First-principles data

According to hybrid DFT (HSE06), Rh on Ge's site in Ge4Se3S (P-1) (an ordered alloy, on the 2i site with 1 S + 2 Se neighbours at a mean 2.53 Å) has a distance between Rh and its nearest neighbor S in the +1 charge state of 2.40 angstrom, a displacement of Rh from the lattice site in charge state +1 of 0.94 angstrom, a distance between Rh and its nearest neighbor S in the 0 charge state of 2.45 angstrom, a displacement of Rh from the lattice site in charge state 0 of 0.90 angstrom, a distance between Rh and its nearest neighbor S in the -1 charge state of 2.45 angstrom and a displacement of Rh from the lattice site in charge state -1 of 0.93 angstrom.